Q: What does r2SCAN with independent particles and HSE06's gap, at 589 nm give for NaHg2InO4 (C2/m, monoclinic) (gap: HSE06, wavelength: 589, thickness: 500)?
A: The real part of the refractive index at 589 nm (provided the direct gap exceeds the photon energy) is 2.17 and the optical birefringence at λ = 589 nm (provided ħω is below the direct bandgap) is 0.396.